We ran rev-vdW-DF2 on InAsSSe2 (P3m1) (remark: doubtful) and found that its orientationally averaged effective hole mass (harmonic average) is 0.581 m0. When filled beta-cristobalite-type CsTaN2 (Fd-3m) is calculated with LDA, the cell volume per atom is 21.4 A^3/atom. We ran r²SCAN on cubic SrWF6 (#225) and found that its cell volume per atom is 20.9 A^3/atom. When monoclinic Mg3Hg2ZnTe6 (#8) is calculated with r²SCAN, the electron band mass is 0.12 m0.